First-principles data

When NiSO4 (nickelous sulfate) [Cmcm, orthorhombic] (transition: Néel) is calculated with HSE06 fit to orders, Monte Carlo, the antiferromagnetic ordering temperature T_N by HSE06 total-energy mapping is 24 K. When it is measured, the Néel temperature is 37 K (CrVO4 type).
We ran DFT-r2SCAN on Fe3Cu2ZnAl4 [Pmmm, orthorhombic] and found that its bulk modulus K is 105 GPa.
We ran DFT-r2SCAN on the (111) face of TlAgHg2Si2O2F12 [P1, triclinic] (remark: may be polar) and found that its surface energy γ is 0.41 J m⁻².
We ran DFT-r2SCAN on the (11-20) surface of Cs2C2 [P-62m] and found that its surface energy γ is 0.22 J m⁻².
We ran DFT-r2SCAN on NiPt7 [Fm-3m, cubic] and found that its density ρ is 19.90 g/cm3 and its crystal binding energy relative to isolated atoms is 5.60 eV atom⁻¹.
We ran QSGW on AgCdTeI [P3m1, trigonal] and found that its QSGW direct band gap is 2.62 eV.
When rock-salt lithium chloride [Fm-3m, cubic] is calculated with evGW0 from r2SCAN, the minimum direct band gap (evGW0) is 9.96 eV. When it is measured, the band gap is 9.4 eV (rock salt, mostly low-temperature values).
When potassium electro-sodalite (K4Al3Si3O12) is calculated with DFT-r2SCAN, the shear modulus of elasticity is 35 GPa and the Young's modulus is 86 GPa.